Simulation summary

SG4 gives Ni₃Ag₃Au₂In₁₆ (#23) (remark: doubtful: it includes the strain energy of another functional's geometry) an energy of mixing from Ag3AuIn8 and Ni3AuIn8 in the Ibam structure of 18.94 meV/atom. SG4 predicts that NiAg5Au2In16 (I222) (remark: doubtful: it includes the strain energy of another functional's geometry) has an energy of mixing from Ag3AuIn8 and Ni3AuIn8 in the Ibam structure of 7.255 meV/atom.